Crystal	Symmetry	Method	Remark	net magnetic moment μ [Bohr magnetons per atom]
YAlAs2	P3m1	r2SCAN+rVV10	-	0.00
CoNiIn3	C222	r2SCAN meta-GGA	the magnetic order is undecided	0.31
NdFeTe3	P4/nmm	r2SCAN+rVV10	4f moments left out	0.00
Cu3Os4O12	Im-3	r2SCAN meta-GGA	the magnetic order is undecided	0.00
Sn2Sb2Te5	P-3m1	r2SCAN+rVV10	-	0.00
ThBe2C2	I4/mcm	r2SCAN meta-GGA	-	0.00
TlFeO(CO3)	P63	r2SCAN+U	-	0.00
CrAgAl2	P4mm	r2SCAN meta-GGA	-	0.00